First-principles data

Q: What does ωB97M-V//ωB97X-D3(BJ) give for gaseous AlCl2(NHMe2) (name: dichloro(dimethylamine)aluminium) (remark: not checked against measurements)?
A: The AEA is 1.49 eV.

Q: What does ωB97M-V//ωB97X-D3(BJ) give for gaseous PH(NEt2) (name: (diethylamido)hydridophosphorus) (remark: not checked against measurements)?
A: The AEA is 0.74 eV.

Task: estimate the r2SCAN-D4//ωB97X-D3(BJ) result for gaseous RuCpH (name: (cyclopentadienyl)hydridoruthenium) (remark: not checked against measurements; a ground state's spin is unsure).
Answer: AEA 0.62 eV and VDE of the anion 0.83 eV

Task: estimate the ωB97M-V//ωB97X-D3(BJ) result for gaseous SiF2BrI (name: bromodifluoroiodosilane) (remark: not checked against measurements).
Answer: AEA 1.14 eV and VDE of the anion 2.78 eV

Q: What does B2GP-PLYP-D3(BJ)//ωB97X-D3(BJ) give for gaseous OsH (name: osmium monohydride) (remark: not checked against measurements; a ground state's spin is unsure; spin-contaminated)?
A: The AEA is 0.76 eV and the VDE of the anion is 0.75 eV.

Task: estimate the r2SCAN-D4//ωB97X-D3(BJ) result for gaseous Hf(NEtMe)2 (name: bis(ethylmethylamido)hafnium) (remark: not checked against measurements; more diffuse functions might bind the anion more).
Answer: AEA 0.36 eV and VDE of the anion 0.30 eV

Task: estimate the ωB97M-V//ωB97X-D3(BJ) result for gaseous WF4(NCO) (name: tetrafluoro(isocyanato)tungsten) (remark: not checked against measurements).
Answer: AEA 2.66 eV

Task: estimate the ωB97M-V//ωB97X-D3(BJ) result for gaseous SiMe2(tBu) (name: (tert-butyl)dimethylsilicon).
Answer: AEA 1.06 eV

Task: estimate the PBE0-D3(BJ)//ωB97X-D3(BJ) result for gaseous HfI(NMe2)3 (name: tris(dimethylamido)iodohafnium) (remark: not checked against measurements; the ion is at best metastable; a dipole-bound anion wouldn't show in this basis).
Answer: AEA -0.19 eV

Task: estimate the PBE0-D3(BJ)//ωB97X-D3(BJ) result for gaseous SiF3(NEt2) (name: (diethylamino)trifluorosilane) (remark: not checked against measurements; the ion is at best metastable; a dipole-bound anion wouldn't show in this basis).
Answer: AEA -0.70 eV

Task: estimate the PBE0-D3(BJ)//ωB97X-D3(BJ) result for gaseous NbI (name: niobium monoiodide) (remark: not checked against measurements; a ground state's spin is unsure).
Answer: AEA 1.34 eV

Task: estimate the r2SCAN-D4//ωB97X-D3(BJ) result for gaseous Ni(PF3)4 (name: tetrakis(trifluorophosphine)nickel) (remark: not checked against measurements).
Answer: AEA 0.82 eV and VDE of the anion 3.30 eV

Q: What does r2SCAN-D4//ωB97X-D3(BJ) give for gaseous SiMe(OMe) (name: methoxo(methyl)silicon) (remark: not checked against measurements; more diffuse functions might bind the anion more; the ion is at best metastable)?
A: The AEA is 0.30 eV and the VDE of the anion is 0.45 eV.

Q: What does ωB97M-V//ωB97X-D3(BJ) give for gaseous HfCl2(NHMe) (name: dichloro(methylamido)hafnium) (remark: not checked against measurements)?
A: The AEA is 0.88 eV.

Q: What does B2GP-PLYP-D3(BJ)//ωB97X-D3(BJ) give for gaseous SiClBr3 (name: tribromochlorosilane) (remark: not checked against measurements)?
A: The AEA is 1.10 eV and the VDE of the anion is 2.82 eV.

Task: estimate the ωB97M-V//ωB97X-D3(BJ) result for gaseous TaCl4(thf) (name: tetrachloro(tetrahydrofuran)tantalum) (remark: not checked against measurements).
Answer: AEA 1.47 eV